Computed values

According to rev-vdW-DF2, the reaction CH2CHCH* → CH2CH* + CH* on N/Ti-terminated TiN(100) has a C-C distance in the transition state (breaking bond) of 2.13 Å, a magnitude of the transition state's imaginary frequency (rigid slab) of 244 cm-1, a net Bader charge on the adsorbate in the transition state of -0.41 e and a zero-point correction to the forward barrier of -0.01 eV.

According to rev-vdW-DF2, the elementary step CHCCHCO* + * → CHCCH* + CO* on Rh(100) has a C-C distance in the transition state (breaking bond) of 1.88 Å, a magnitude of the transition state's imaginary frequency (rigid slab) of 421 cm-1, a net Bader charge on the adsorbate in the transition state of -0.68 e and a zero-point correction to the forward barrier of -0.07 eV.